Computed values

Compound & System & Theory & Remark & Result \\
\hline
reaction Ta(CH3NCH2)(N(CH3)2)* → Ta(N(CH3)2)* + CH3NCH2* on Al-terminated Al3Ta(110) & - & harmonic transition-state theory on optB88-vdW//rev-vdW-DF2 & the same calculation in rev-vdW-DF2 missed its lab check on barriers; a much lower path may exist & log₁₀ of the forward rate constant kf (s⁻¹) at 200 °C -6.7; log₁₀ of the forward rate constant kf (s⁻¹) at 300 °C -3.2; log₁₀ of the forward rate constant kf (s⁻¹) at 400 °C -0.7; log10 of the site-normalized backward rate constant in s⁻¹ at unit coverages, 300 °C 7.6 \\
pristine W(110) & reaction Mo(NMe2)4 → C8H23MoN4* + H* (by C-H scission; Mo(NMe2)4 = tetrakis(dimethylamido)molybdenum), simulation cell cross-section 1.13 nm² & RPBE//r2SCAN+rVV10 & r2SCAN+rVV10 missed its lab check on barriers; a lower, reacted state exists; other bonds change too; the adsorbed molecule has a nearly broken bond & ΔE‡ (from the adsorbed state) 0.52 eV \\
elementary step cyclo[CH(SiH3)CHCHCHCH]_ads → cyclo[CH(SiH2)CHCHCHCH]_ads + H_ads at the Si-terminated CoSi2(111) surface & - & RPBE//rev-vdW-DF2 & DFT didn't follow the whole path & transition-state energy referenced to the vapour-phase reactant 1.17 eV \\
OH-bearing a-InGaZnO4 + 6.9 HCl(ads)/nm² in a rearranged geometry & removal of one surface atom as InCl3(g), 1.16 nm^2 surface supercell & r2SCAN+rVV10 & not checked against measurements; a rebuilt layer, which a real surface needn't reach; an upper bound; one patch of a glass that a learned potential made & lowest-energy removal cost among the sites examined, any ligands taken off the surface 2.83 eV \\
amorphous Ta2O5 film surface with an areal OH density of 4.7/nm² & reaction [C4H9S]* + MoO2Cl2 → Cl* + [C4H9S]MoO2Cl at a full inhibitor layer of butanethiol (bound by BuSH + OH* → C4H9S* + H2O; 3.1 per nm²), simulation cell cross-section 1.27 nm² & rev-vdW-DF2//r2SCAN+rVV10 & not checked against measurements; an unconfirmed saddle; one patch of a glass that a learned potential made; the slab has a lower form & transition-state level, with the zero of energy at the separated reactants -0.30 eV; ΔE‡ (from the adsorbed state) 0.44 eV \\
Ca and Ge co-doped wurtzite AlN (12.5% and 12.5% of cation sites, respectively) & unstressed, disorder represented by a single Al36Ca6Ge6N48 quasirandom cell & LDA & - & static relative permittivity εr normal to c at constant strain 9.21; ε∥(0) for E ∥ c at fixed strain 10.35 \\
rhombohedral GeTe & point defect In_Ge & DD-RSH-CAM & a further charge may be stable; this method missed its lab check & highest thermodynamically stable charge state 0.00 e; lowest stable defect charge state -1 e \\
pristine (010) facet of Pnma NiSi (smallest lattice constant b) & Si atom (bonded to 2 H and I, and to Si of the surface) of intact adsorbed SiH2I2, coverage = 0.89/nm2 & r2SCAN ΔSCF on r2SCAN+rVV10 geometries & not checked against measurements; the thin slab distorts; the surface is metastable, as it has a lower form; partly dissociated, with a bond stretched by over 18%; at best metastable, as a reacted form is lower & chemical shift of the silicon 2p3/2 binding energy relative to Si with 2 H and 2 I neighbours in SiH2I2 vapour, with the surface's pre-adsorption work function added -2.87 eV; initial-state Si 2p3/2 binding-energy shift vs. Si bound to 2 H and 2 I in SiH2I2(g), with the adsorbate-free surface's work function added -0.36 eV; final-state (screening) part of the Si 2p3/2 shift (relative to Si bonded to 2 H and 2 I in gaseous SiH2I2, after adding the adsorbate-free surface's work function) -2.51 eV \\